DFT results

1. Zr<sub>3</sub>FeN in Cmcm, Co<sub>Fe</sub>, 1 of 6 replaced: HSE06 (remark: doubtful) largest single-site spin moment (m<sub>max</sub>) 2.740 μB
2. TaNiGa in P-62m: PBEsol incompressibility 207 GPa
3. Ru<sub>4</sub>Al<sub>3</sub>B<sub>2</sub> in P4/mmm, Ga<sub>Al</sub> (next to 2 Al, 4 B and 8 Ru), 1 of 12 replaced: PBEsol N(E) within ~0.4 eV of E<sub>F</sub> 0.305 states/eV per atom
4. SnPtO<sub>4</sub>, Ge<sub>Sn</sub> in a sheet, x_Ge = 16.7%: HSEsol theoretical widest DOS gap near the Fermi level E<sub>F</sub> 3.824 eV, theoretical electronic gap between occupied and empty levels 3.824 eV
5. Sc2Ni2Zn in Immm, (010) surface, 10.2 Å film: LDA work function φ 4.16 eV
6. KYRuH<sub>6</sub> in F-43m, O<sub>i</sub><sup>×</sup>, 36-atom simulation cell: r2SCAN displacement d<sub>max</sub> of the most displaced host atom 1.138 Å
7. Ca<sub>3</sub>Ag<sub>2</sub>Al<sub>9</sub> in C2/m, Hg<sub>Al</sub> (8-fold site), 1 of 18 replaced: MS-PBEl N(E) within ~0.4 eV of E<sub>F</sub> 0.249 states/eV per atom
8. Pd<sub>4</sub>AuIn<sub>3</sub> in P4/mmm, In<sub>Pd</sub><sup>×</sup> (site 2 of 2), 32-atom simulation cell: r2SCAN N(E) within ~0.4 eV of E<sub>F</sub> 0.325 states/eV per atom
9. Sb<sub>2</sub>S<sub>2</sub>Te in R3m, nanosheet, 2 monolayers: rVV10 (remark: doubtful: the gap is so narrow that the bands may be inverted) electron effective mass m* 0.12 m_e
10. Ta5Nb7 in Cmmm, neutral Ta vacancy (site 1 of 3), 24-atom cell: r2SCAN-L N(E) within ~0.4 eV of E<sub>F</sub> 1.367 states/eV per atom
11. InSbTe2 in P4/mmm, neutral Sb vacancy, 32-atom cell, from the pure elements: HSE06 (remark: doubtful: it includes the strain energy of another functional's geometry) energy of formation -0.43 eV
12. RhAsS in Pca21, Ni substituting for Rh, 1 in 8: PBEsol+DMFT largest lasting magnetic moment of any d shell in the paramagnetic regime 0.186 μB, largest equal-time local magnetic moment of any d shell 1.166 μB
13. Ir in P6<sub>3</sub>/mmc, (0001) surface plane, d<sub>slab</sub> = 11.1 Å: optPBE-vdW work function φ 5.77 eV [observed: Ir (Fm-3m): work function 5.27 eV (thermionic)]
14. Cs<sub>2</sub>SbOF<sub>5</sub> in I4mm, (100) surface plane, d<sub>slab</sub> = 12.6 Å: HSE06 ionization potential (IP) 7.12 eV
15. La<sub>2</sub>Mn<sub>2</sub>O<sub>3</sub>Se<sub>2</sub> in I4/mmm, (100) surface plane, d<sub>slab</sub> = 4.0 Å: HSE06 (remark: not the ground state) ionization potential (IP) 4.83 eV
16. La<sub>4</sub>Al<sub>3</sub>FeC<sub>4</sub>N<sub>4</sub> in I-42m: r2SCAN N(E) within ~0.4 eV of E<sub>F</sub> 0.196 states/eV per atom, spin polarisation of the electronic states near the Fermi level -60.94 %, largest single-site spin moment (m<sub>max</sub>) 2.256 μB